First-principles data

Within r2SCAN, CaRhPd2In4 (R-3m) is found to have an optical absorption per unit volume of a small spherical particle in water between 400 and 700 nm of 26 μm²/μm³ and an optical absorption per unit volume of a small spherical particle in water between 700 and 1350 nm of 5.7 μm²/μm³.
Within r2SCAN, TiIrCuZn (I-4m2) is found to have an optical absorption per unit volume of a small spherical particle in water between 400 and 700 nm of 11 μm²/μm³ and an optical absorption per unit volume of a small spherical particle in water between 700 and 1350 nm of 3.5 μm²/μm³.
Zr2Pd2In (P4_2/mnm) was studied in r2SCAN, where its optical absorption per unit volume of a small spherical particle in water between 400 and 700 nm equals 14 μm²/μm³ and its optical absorption per unit volume of a small spherical particle in water between 700 and 1350 nm equals 4.7 μm²/μm³.
Th6RuTe2 (P-62m) was studied in r²SCAN+rVV10, where its optical absorption per unit volume of a small spherical particle in water between 400 and 700 nm equals 17 μm²/μm³ and its optical absorption per unit volume of a small spherical particle in water between 700 and 1350 nm equals 3.2 μm²/μm³.